Compound	Case	Theory	Remark	Stable charge with the Fermi level at the VBM of amorphous InGa3Zn2O8 [e]	Stable charge with the Fermi level at the CBM of amorphous InGa3Zn2O8 [e]
C on O's site with added H near the interface of amorphous HfO2 on amorphous InGa3Zn2O8	1.9 Å into the amorphous InGa3Zn2O8 from interface 1	HSE06	one site in one model; shallow levels aren't counted; the passivant doesn't stay bonded at the defect; includes a wider rearrangement of the stack; its depth differs with its charge	7	5